Computed values

Task: estimate the HSE06 result for triclinic Al2ZnSeTe3 (space group P1, #1) (-2.25% uniaxial strain parallel to [001]).
Answer: calculated smallest valence-to-conduction band gap at the same k-point 2.495 eV

Task: estimate the HSE06 result for Cd3ZnSe3Te (space group Cm) (at 4.5 GPa).
Answer: volume per atom 26.8 Å³ per atom

Q: What does PET-OMat-S (machine-learned potential) give for cubic In3AlSe4 (space group Pm-3m, #221)?
A: The formation energy from the elements is -0.40 eV atom⁻¹.

Q: What does LDA give for CuAl2-type CuIn2 (space group I4/mcm, #140)?
A: The N(E) within ~0.2 eV of EF is 0.371 states/eV per atom.

Q: What does LDA give for trigonal ReTaS3Te (space group P3m1, #156)?
A: The N(E) within ~0.2 eV of EF is 0.855 states/eV per atom and the maximum site-projected spin moment is 0.000 μB.

Task: estimate the LDA result for cubic MgTiF6 (magnesium hexafluorotitanate) (space group Fm-3m, #225) (remark: doubtful).
Answer: directionally averaged hole effective mass (harmonic mean) 2.891 m0

Q: What does MS2 give for hexagonal SnCuY (space group P6_3mc, #186) (lattice fixed to that of ZrCuSn)?
A: The calculated band gap is 0.00 eV.

Q: What does r2SCAN give for orthorhombic Ru3TiO8 (space group Immm, #71)?
A: The N(E) within ~0.4 eV of EF is 0.594 states/eV per atom.